When vanadium (V, which isn't a vacancy) on Ge's site in Ge4SeS3 (P-1) (an ordered alloy, on the 2i site with 3 S neighbours at a mean 2.44 Å) is calculated with DD-RSH-CAM, the dNN(V–S) at q = 0 is 2.49 Å and the V displacement from the ideal lattice site, charge state 0 is 0.71 Å.
We ran PBEsol on HSE06 geometries on the Sn–Se complex (Sn(Si)–Se(Si)) in diamond cubic silicon (charge +1, spin 1/2, about C3v symmetry, nucleus: Sn with 3 Si at 2.52 Å and 1 Se at 2.71 Å, part of the defect, 4.15 Å from the atom with the most spin) (remark: probably depends on the cell's size) and found that its ∫(ρ↑ − ρ↓) dV over the atom's Voronoi cell is 0.054 electrons.
We ran PBEsol on rescaled r2SCAN geometries on cleavage through a sheet of Mo on Ta sites in the (10-10) plane of TaN (P-6m2) (WC-type structure, 2.95 Mo per nm² or 1 per 4 primitive cells of the plane, neutral cell, cut between atomic planes 1.70 Å apart, with N outermost on one side and Ta on the other) (remark: not checked against measurements; may be of another magnetic state) and found that its change in unrelaxed cleavage energy per Mo atom with respect to the pristine crystal is -0.96 eV, its σ_max of the rigid traction–separation curve (estimated at the r²SCAN peak position) is 59.1 GPa and its relative change in peak traction compared with the pure crystal, estimated at the r2SCAN peak opening is -6.1 %.
When the gas-phase ligand-exchange reaction IrCl3 + Al(C2H5)3 → Ir(C2H5)Cl2 + Al(C2H5)2Cl is calculated with CCSD(T)//ωB97X-D3(BJ) (remark: not checked against measurements; a large T1 diagnostic; a species has a lower, rearranged form; strong spin-orbit coupling is left out), the ΔrH(298 K) is -196.7 kJ/mol.
We ran r2SCAN on an O atom (bonded to 2 In and 2 Ga; 2.93 Å from the defect) at an O vacancy holding two H (charge +2; as one H on metal and a hydroxyl; the missing O was bonded to 2 In and 2 Ga; nearest metals Ga at 1.9 Å, In at 2.2 Å, In at 2.3 Å, Ga at 3.3 Å and Ga at 3.5 Å) in a-In-Ga-O (cation ratio In:Ga = 2:1) (remark: not checked against measurements; a learned potential made the glass; without the cell's charged background, about 0.2 eV higher per unit of positive charge; with the core hole its sign may differ) and found that its initial-state O 1s binding energy relative to the average for oxygen in the defect-free film is 0.79 eV and its O 1s binding energy shift without final-state effects, relative to the same atom in the absence of the defect is 0.01 eV.
When an O atom (in C6MoO5; bonded to C; one of 5 alike) of reacted Mo(CO)6 (split into C6MoO5 (on Al) and O (on Al)) on bare Al(111) (coverage 0.91 per nm²) is calculated with RPBE ΔSCF on r2SCAN+rVV10 geometries (remark: not checked against measurements; other products may be lower), the core-level shift (CLS) of O 1s, after addition of the surface's pre-adsorption work function, with respect to O bound to C in the free hexacarbonylmolybdenum(0) molecule is -2.90 eV.
When the aqueous cleavage of the Si-N bond of Si(CH2SiH3)(OH)2-NHSiH3 (a cluster model of SiCN) by HO2⁻ (keeping its O-O bond) (3 further explicit waters, etchant at 1 mol/L, associative path) is calculated with LC-ωPBE-D3(BJ)/SMD//B3LYP-D4 (remark: this method missed its lab check), the Gibbs free energy of the reactant complex relative to the separated reactants at 25 °C is -7.4 kJ/mol, the free energy of the Si–O bond-forming transition state TS1 relative to the isolated reactants at 25 °C is 35.4 kJ/mol, the free-energy difference at 25 °C (first intermediate, an adduct, minus separated reactants) is 21.6 kJ/mol, the relative Gibbs energy of TS2 (hydrogen transfer, 25 °C, separated reactants as zero) is 52.9 kJ/mol, the Gibbs energy ΔG of the 2nd intermediate (addition complex) relative to the infinitely separated reactants at 25 °C is 32.0 kJ/mol and the G_rel of the 3rd TS (Si–N bond scission with H transfer, T = 25 °C, zero at isolated reactants) is 35.3 kJ/mol.
We ran r2SCAN+rVV10 on rev-vdW-DF2 geometries on an ordered monolayer of the thiol C11H25NS (R-SH → RS* + ½ H2, R = 11-aminoundecyl) on pristine Cu(100) (2-molecule cell, 4.51 molecules/nm²) (remark: not checked against measurements; without the metal adatoms that real thiolates bind) and found that its energy change per molecule on reaction of the gas with the uncoated surface (negative if energy is released) is -2.68 eV.
We ran r2SCAN molecular dynamics on one impact of a neutral 25 eV Ne atom on bare W(110) (incident along the normal, on a line that passes 0.87 Å from W at the top and 0.84 Å from W 2.1 Å below the top, slab at 0 K) (remark: not checked against measurements; one trajectory, not a mean) and found that its number of target bonds broken and not re-formed is 0.00.
We ran non-spin-polarized r2SCAN+rVV10//rev-vdW-DF2 in VASP on CH3C(CH2)OH* → CH3C(CH)OH* + H* on Pt(111) (remark: the same calculation in rev-vdW-DF2 missed its lab check; these minima needn't be the lowest) and found that its forward activation energy from the local minimum immediately preceding the transition state is 0.600 eV and its Ea,rev from the local minimum directly following the TS is 0.635 eV.
When H2* + I* → HI* + H* on Al/Sc-terminated Al3Sc(111) with an I precoverage of 6.0 per nm² (surface cell area 1.16 nm²) is calculated with RPBE//rev-vdW-DF2 (remark: not checked against measurements), the ΔE_rxn (species adsorbed separately) is 0.26 eV.
When a neutral Sn atom on Ga's site in GaAs(110) clean surface (1.35 nm² surface cell) is calculated with r2SCAN+rVV10, the Bader atomic charge of Sn in layer 1 is 0.63 e, the Bader partial charge on tin in the 2nd atomic layer is 0.77 e, the Sn Bader charge, third atomic layer is 0.81 e, the Sn Bader charge (4th atomic layer) is 0.83 e and the Bader charge of the Sn atom in the sixth atomic layer is 0.81 e.
When the Si–C complex (Si(Hf)–C(O)) in ferroelectric orthorhombic hafnium oxide (charge +2, at a 4-fold site of O, C1 symmetry, local vibrational mode: the 2nd highest of 3) is calculated with RPBE at r2SCAN's lattice (remark: its lab check passed, but had no case like this; the structure may be metastable in r2SCAN), the harmonic vibrational frequency (96-site supercell, single k-point) is 893 cm^-1.
When a vacancy on the Se sublattice of cubic zinc selenide (net charge +2 e) is calculated with r2SCAN (remark: a lower structure may have been missed; this charge state may not be the stable one), the distance of the 4 nearest-neighbour Zn atoms from the vacant lattice site is 3.07 Å.
When InAlP2 (P-4m2) with Se replacing 1.56% of the P atoms, i.e. 3.4×10²⁰ Se atoms per cm³ (chemically ordered alloy, periodic neutral impurities, r2SCAN lattice of the undoped host, spin-orbit coupling neglected) is calculated with LAK on r2SCAN geometries (remark: not checked against measurements), the undoped-host energy of the Γ–Z conduction valley 0.21 of the way from Γ toward Z, measured from the CBM is 0.137 eV, the change on doping of the conduction-band valley energy at 0.21 from Γ to Z relative to EC is 0.003 eV, the conduction valley energy at R relative to the CB edge, undoped host is 0.323 eV and the change on doping in the energy of the conduction valley at R relative to the band edge is -0.006 eV.
When the second TS for breaking the Si-Si bond of SiF3-SiH3 (model cluster for silicon) by NH2O⁻ in water (3 further explicit waters, etchant at 1 mol/L, associative path; at this point: Si-O forms and H transfer) is calculated with B3LYP-D4/C-PCM, the interatomic distance r(Si-Si) for the bond to the departing group is 2.355 Å, the absolute value of the imaginary frequency is 117 cm^-1, the length of the forming Si–O bond is 2.565 Å and the angle of the bond being formed to the leaving-group bond is 75 °.
We ran RPBE on F diffusion along the coincidence interface of Rh(111) with TiN(001) (16:11 surface unit cells, twist angle 4.3°, in-plane strain in TiN of 2.4% and -0.8%) (remark: the same calculation in r2SCAN missed its lab check; an idealized interface) and found that its migration energy of the F–vacancy pair on Rh sites along [-101] is 1.66 eV, its migration energy of the F–vacancy pair on Rh sites along [1-21] is 1.66 eV, its F interstitial migration barrier along [-101] is 0.83 eV and its F interstitial migration barrier along [1-21] is 0.83 eV.
We ran r2SCAN+rVV10 on the ligand transfer Cl* + HI → I* + HCl, which hands I to a top Mg atom (originally bonded to 5 Cl) on MgCl2(10-14) surface (1.56 nm² surface cell) (remark: the saddle may be that of another motion) and found that its q_Bader(Cl, reacting atom) at the TS is -0.37 e, its q_Bader(H, reacting atom) at the TS is 0.34 e and its q_Bader(I, reacting atom) at the TS is -0.80 e.
When an ordered monolayer of the carboxylic acid C12H22O2 (R-COOH → RCOO* + ½ H2, R = undec-10-enyl) on pristine Ta(110) (2-molecule cell, 5.21 molecules/nm²) is calculated with rev-vdW-DF2 (remark: not checked against measurements; a carboxylate has bent over, and binds through its carbon too), the energy change per molecule on reaction of the gas with the uncoated surface (negative if energy is released) is -3.92 eV and the areal reaction energy ΔE/A (uncoated surface and gas as reference, ΔE < 0 favorable) is -20.4 eV/nm².
When (Ca, Ti) co-doped layered hexagonal AlN with 16.7% Ca and 16.7% Ti on the cation sites, layers held flat (-1% biaxial strain relative to the wurtzite phase's (0001) plane, one Al32Ca8Ti8N48 SQS cell) is calculated with LDA (remark: not checked against measurements), the relative energy (wurtzite film = 0) is 355.2 meV per formula unit.
When a Ni-for-Si substitution in zirconium silicate (I41/amd) (using elemental reference phases for the atomic chemical potentials) is calculated with rev-vdW-DF2 with HSE06 band edges (remark: not checked against measurements), the formation energy for EF in the middle of the band gap is 7.54 eV and the favoured charge state with the Fermi energy at the middle of the band gap is -1 e.
When a Ga atom (bonded to 4 O at 1.85 to 1.88 Å) in a-In-Ga-O (cation ratio In:Ga = 1:2) (defect-free quenched configuration #5) is calculated with r2SCAN with semicore states (remark: such values missed their lab check; a learned potential made the glass), the C_Q (e²qQ/h) of ⁷¹Ga is -13.2 MHz.
When N on O's site next to N on O's site in hexagonal La2O3 (P-3m1) (charge +2, spin 1, on the O site with 6 La at a mean 2.73 Å and the O site with 4 La at a mean 2.39 Å, about Cs symmetry, nucleus: La with 6 O at 2.32 to 2.83 Å and 2 N at 2.61 to 2.93 Å, 2.93 Å from the atom with the most spin) is calculated with PBEsol on HSE06 geometries (remark: the isotropic part lacks core polarization), the isotropic HFCC for lanthanum-139 is 3.31 MHz and the anisotropic ¹³⁹La hyperfine coupling constant b (A∥ = a + 2b) is 5.08 MHz.
We ran PBEsol on HSE06 geometries on the W–F complex (W(Hf)–F(O)) in HZO (Pc) (polar orthorhombic phase, Hf and Zr in alternate (001) planes, charge 0, spin 3/2, on the O site with 2 Hf and 1 Zr at a mean 2.11 Å, about C1 symmetry, nucleus: Hf with 7 O at 2.04 to 2.23 Å, 3.33 Å from the atom with the most spin) (remark: hardly checked against measurements for such a metal; the isotropic part lacks core polarization) and found that its ¹⁷⁷Hf Fermi contact hyperfine interaction is 6.84 MHz and its dipolar ¹⁷⁷Hf hyperfine coupling constant T (A∥ = a_iso + 2T) is 0.23 MHz.
When a substrate-free Hf0.5Zr0.5O2 film 6 cation layers thick, cut parallel to the (101) plane of the tetragonal P42/nmc crystal (3.6 × 3.6 × 5.2 Å indexing cell, Hf,Zr alternating planes, bare, 1 Ba_Hf with 1 V_O per 45 Å² cell, dopants in the sub-surface cation layer) is calculated with r2SCAN+rVV10 (remark: not checked against measurements; the doped film is only metastable), the mean Δ bond vector, doped vs undoped, in cation layer 1 from the dopant-side face is 0.54 Å, the mean Δ bond vector, doped vs undoped, in cation layer 2 from the dopant-side face is 0.54 Å, the mean Δ bond vector, doped vs undoped, in cation layer 3 from the dopant-side face is 0.28 Å, the mean Δ bond vector, doped vs undoped, in cation layer 4 from the dopant-side face is 0.10 Å, the mean Δ bond vector, doped vs undoped, in cation layer 5 from the dopant-side face is 0.04 Å and the mean Δ bond vector, doped vs undoped, in cation layer 6 from the dopant-side face is 0.05 Å.
We ran PBEsol on B1 MgO in which 2 Mg atoms are replaced by Zr and 4 more by Li, in 16 formula units (lowest-energy arrangement found, stress-free, space group C2/m, pseudocubic axes with a ≤ b ≤ c, single domain at 0 K, clamped strain) (remark: the same calculation in r2SCAN+rVV10 missed its lab check; r2SCAN+rVV10 misses the rise in permittivity seen in real (Be,Mg)O films) and found that its average static dielectric constant is 14.3, its static εr (E ∥ a) is 14.5, its static permittivity in the b direction is 14.2 and its c-axis static κ is 14.2.
When a surface O atom (bonded to 3 Al; accepting an H bond from O; 2.9 Å below the adsorbate-free surface's top heavy atom) beside the adsorbed product of the step O-H* + Si2Cl6 → O-Si(SiCl3)Cl2* + HCl (SiCl3 = trichlorosilyl) on amorphous Al2O3 with 7.2 OH groups/nm² (adsorbed at a surface density of 0.90 × 10¹⁴ per cm²) is calculated with r2SCAN+rVV10 (remark: one small patch, and a learned potential made the glass; the surface is metastable, as it has a lower form; the product may have lower forms), the d_min(O–Al) is 1.79 Å, the O-Al bond length (max) is 1.96 Å and the H-to-acceptor distance in the hydrogen bond received from oxygen is 1.54 Å.
We ran HSE06 on the vacancy–Si complex (Vac(N)–Si(Al)) in wurtzite aluminum nitride (P63mc) (charge -3, spin 1/2, about Cs symmetry, nucleus: Al with 3 N at 1.91 to 1.93 Å and 1 Si at 2.35 Å, 2.35 Å from the atom with the most spin) (remark: the isotropic part lacks core polarization) and found that its ²⁷Al Fermi contact coupling A_iso is -29.0 MHz and its b(²⁷Al) = (A∥ − A_iso)/2 is 1.49 MHz.
We ran PBEsol on a lone In adatom at a square-microfaceted A step on Re(0001) (remark: the same calculation in r2SCAN+rVV10 missed its lab check on barriers) and found that its activation energy for adatom hopping on the upper terrace is 0.061 eV, its diffusion barrier for hopping along the lower step edge is 0.337 eV, its E_hop for descent over the step (from the upper edge) is 0.186 eV, its Ehrlich–Schwoebel barrier for hopping (step-descent saddle energy minus terrace saddle energy) is 0.197 eV, its energy barrier for an adatom at the upper step edge to descend by exchange with a step-edge atom is 0.804 eV and its ES barrier for descent by exchange, E_saddle(step) − E_saddle(terrace) is 0.815 eV.
When the WH4F2···SiH3F product complex formed by gas-phase ligand exchange between WH3F3 and SiH4 (multiplicity = 1) is calculated with ωB97X-D3(BJ), the Si–F distance (bond formed in the reaction) is 1.66 Å and the Si–F Mayer BO (bond made in the reaction) is 0.85.
We ran r2SCAN+rVV10 on single HF molecule + free-standing monolayer h-BN with an 16-atom, four-ring pyrene-shaped pore and 10 rim atoms each terminated by one H (the relaxed defect's two sides differ, and one is called the upper, in its physisorption well on the way out below) and found that its height of its centre of mass above the sheet's mid-plane is -2.46 Å, its in-plane distance from the molecule's centre of mass to the defect centre is 3.43 Å, its angle between the line from the molecule's F to its H and the normal that points away from the sheet is 162 degrees, its q_Bader(molecule) is -0.06 e, its minimum distance between H of the molecule and N of the sheet is 1.79 Å and its F-H bond length in the molecule is 0.953 Å.
We ran HSE06 on a Ti-for-Mg substitution in MgSe2Zn (P-4m2) (alloy with ordered site occupancies) and found that its dNN(Ti–Se) at q = +2 is 2.40 Å, its Ti displacement from the ideal lattice site, charge state +2 is 0.01 Å, its dNN(Ti–Se) at q = +1 is 2.47 Å, its Ti displacement from the ideal lattice site, charge state +1 is 0.01 Å, its dNN(Ti–Se) at q = 0 is 2.57 Å and its Ti displacement from the ideal lattice site, charge state 0 is 0.00 Å.